Sr3Fe2O5 (Cmmm, no. 65); r2SCAN linear response; magnon bandwidth by linear response 69 meV; Curie-Weiss temperature by linear response -401 K; magnon speed by linear response 31.4 km/s
barium monoferrite (BaFe2S4) (I4/m, no. 87); r2SCAN linear response; magnon bandwidth by linear response 262 meV; Curie-Weiss temperature by linear response -2500 K; magnon speed by linear response 111.1 km/s
RbFePtF6 (F-43m); r2SCAN linear response; magnon bandwidth by linear response 252 meV; Curie-Weiss temperature by linear response -431 K; spin-wave stiffness by linear response 890 meV Å²; mean-field Curie temperature by linear response 764 K
Sr3AgNiO5 (Imm2, no. 44); r2SCAN linear response; magnon bandwidth by linear response 30 meV; magnon speed by linear response 10.3 km/s
KFePdF6 (Pmma); r2SCAN linear response; magnon bandwidth by linear response 350 meV; Curie-Weiss temperature by linear response -522 K; magnon speed by linear response 38.4 km/s
chalcopyrite AgFeSe2; r2SCAN linear response; magnon bandwidth by linear response 143 meV; Curie-Weiss temperature by linear response -1138 K; magnon speed by linear response 60.3 km/s; mean-field Néel temperature by linear response 1136 K
cubic RbNiF3 (Pm-3m); r2SCAN linear response; magnon bandwidth by linear response 98 meV
LuMoI2Cl4 (Pmma, no. 51), transition: Néel; r2SCAN linear response; magnon bandwidth by linear response 103 meV; magnon speed by linear response 52.5 km/s
K2CoPtF6 (P4/m); r2SCAN linear response; magnon bandwidth by linear response 243 meV; Curie-Weiss temperature by linear response -430 K; magnon speed by linear response 41.3 km/s
CaCu2O3 (Cmmm, no. 65); r2SCAN linear response; magnon bandwidth by linear response 444 meV; Curie-Weiss temperature by linear response -296 K; magnon speed by linear response 215.7 km/s; mean-field Néel temperature by linear response 487 K
PbBiCu4FeS6 (Pmc21, no. 26); r2SCAN linear response; magnon bandwidth by linear response 83 meV; Curie-Weiss temperature by linear response -676 K; magnon speed by linear response 46.7 km/s
BaMnBeAs2 (I-4m2, no. 119); r2SCAN linear response; magnon bandwidth by linear response 101 meV; Curie-Weiss temperature by linear response -751 K; magnon speed by linear response 43.3 km/s
TlFeO2 (I-42d); r2SCAN linear response; magnon bandwidth by linear response 179 meV; Curie-Weiss temperature by linear response -1484 K; magnon speed by linear response 55.7 km/s
sodium ferrite (I-42d, no. 122); r2SCAN linear response; magnon bandwidth by linear response 163 meV; Curie-Weiss temperature by linear response -1348 K; magnon speed by linear response 51.5 km/s; mean-field Néel temperature by linear response 1441 K
Fe5F14 (C2), transition: Curie; r2SCAN linear response; magnon bandwidth by linear response 64 meV
Sr3Fe2O5Cl2 (I4/mmm); r2SCAN linear response; magnon bandwidth by linear response 134 meV; Curie-Weiss temperature by linear response -1237 K; magnon speed by linear response 48.3 km/s
Ca3Fe2O5Br2 (I4mm, no. 107); r2SCAN linear response; magnon bandwidth by linear response 125 meV; Curie-Weiss temperature by linear response -968 K; magnon speed by linear response 47.7 km/s
RbCoO2 (I-42d, no. 122); r2SCAN linear response; magnon bandwidth by linear response 193 meV; Curie-Weiss temperature by linear response -1171 K; magnon speed by linear response 58.7 km/s
cubic perovskite TlMnCl3 (Pm-3m); r2SCAN linear response; magnon bandwidth by linear response 22 meV; Curie-Weiss temperature by linear response -225 K; magnon speed by linear response 9.5 km/s; vs measured: Curie-Weiss temperature -231 K (powder, fit above 160 K)
barium monoferrite (Pmna, no. 53); r2SCAN linear response; magnon bandwidth by linear response 158 meV; Curie-Weiss temperature by linear response -1312 K; magnon speed by linear response 51.8 km/s